[r2SCAN0] Zn3MgSe2Te2 [Cmm2, No. 35]: lowest photon energy hν with α ≥ 10 μm⁻¹ = 4.255 eV, optical reflectivity at a wavelength of 589 nm = 17.68 %, n(589 nm) = 2.451, n(193 nm) = 3.321, k (193 nm) = 1.808
[rev-vdW-DF2] SbOCl [P4/nmm], on the lattice of SbOBr: lowest photon energy hν with α ≥ 10 μm⁻¹ = 3.297 eV, optical reflectivity at a wavelength of 589 nm = 22.44 %, n(589 nm) = 2.800, k (589 nm) = 0.000, n(193 nm) = 1.234, k (193 nm) = 1.889
[r²SCAN] CaBi2ZrO6 [R3]: lowest photon energy hν with α ≥ 10 μm⁻¹ = 3.762 eV, optical reflectivity at a wavelength of 589 nm = 17.17 %, n(589 nm) = 2.415, k (589 nm) = 0.000, n(193 nm) = 2.205, k (193 nm) = 1.736
[HSE06] TiSnO3 [R-3c, No. 167]: lowest photon energy hν with α ≥ 10 μm⁻¹ = 3.252 eV, optical reflectivity at a wavelength of 589 nm = 22.81 %, n(589 nm) = 2.829, k (589 nm) = 0.014, n(193 nm) = 2.579, k (193 nm) = 2.283